DFT results

Formula, Space group, Theory, Result
CuSrCsBr4, "P21/m, #11", r²SCAN, electronic band gap at the r2SCAN level without SOC 2.98 eV
KTeOF3, "P21, #4", r²SCAN shifted to the HSE06 gap, refractive index nb at 589 nm 1.55; real part of the refractive index at 589 nm with the electric field 26° off the a axis 1.56; refractive index at 589 nm at 36° to the c axis 1.61